Calculated properties

PBE run on NaBiSn2O6 in P4mm, tetragonal, at 3 GPa finished: hole mass (harmonic mean over directions) = 1.937 m_e